Calculated properties

Y6SnGe2Te3 in C2/m / r2SCAN+rVV10 / reflectivity (450 nm) 34 % / reflectivity (550 nm) 36 % / reflectivity (633 nm) 38 % / reflectivity (650 nm) 39 %
monoclinic CaYIr in C2/m / r2SCAN / reflectivity (450 nm) 48 % / reflectivity (550 nm) 46 % / reflectivity (633 nm) 51 % / reflectivity (650 nm) 51 %
La2MgZn5 in Cmcm / r2SCAN / reflectivity (450 nm) 60 % / reflectivity (550 nm) 60 % / reflectivity (633 nm) 56 % / reflectivity (650 nm) 56 %
CaLa2In3 in P-3m1 / r2SCAN / reflectivity (450 nm) 62 % / reflectivity (550 nm) 65 % / reflectivity (633 nm) 61 % / reflectivity (650 nm) 60 %